Computed values

Crystal	Space group	System	Functional	Remark	Principal ⁹³Nb hyperfine value (smallest in size) [MHz]	Principal ⁹³Nb hyperfine value (middle in size) [MHz]	Principal ⁹³Nb hyperfine value (largest in size) [MHz]	Core-polarization part of the isotropic ⁹³Nb hyperfine coupling [MHz]
monoclinic ZrO2	P21/c	carbon atom occupying an oxygen lattice site next to a niobium atom occupying a zirconium lattice site (C_O–Nb_Zr), charge -2, spin 1/2, on the O site with 4 Zr at a mean 2.21 Å, about C1 symmetry, nucleus: Nb with 1 C at 2.02 Å and 6 O at 2.10 to 2.33 Å, part of the defect and with the most spin	HSE	transition-metal guests' couplings missed their lab check; much of the isotropic part may be the PAW potential's error; the PAW potential put a test molecule's isotropic part far off; the orbital term is left out, and may be large	-182	-196	-465	-45.0
monoclinic HfO2	P21/c	C on O's site next to Nb on Hf's site, charge -2, spin 1/2, on the O site with 4 Hf at a mean 2.20 Å, about C1 symmetry, nucleus: Nb with 1 C at 1.99 Å and 6 O at 2.10 to 2.36 Å, part of the defect and with the most spin	HSE	transition-metal guests' couplings missed their lab check; much of the isotropic part may be the PAW potential's error; the PAW potential put a test molecule's isotropic part far off; the orbital term is left out, and may be large	-206	-224	-499	-46.4